First-principles data

Compound  Space group  Theory  Result
CoPd2Al3  P4/mmm  r²SCAN  mean Bader charge on cobalt atoms -1.90 e; mean Bader charge on palladium atoms -1.79 e; mean Bader charge on aluminum atoms 1.83 e
Mg2FeSbO6  R3  r2SCAN+U  mean Bader charge on magnesium atoms 1.76 e; mean Bader charge on iron atoms 1.96 e; mean Bader charge on antimony atoms 3.03 e; mean Bader charge on oxygen atoms -1.42 e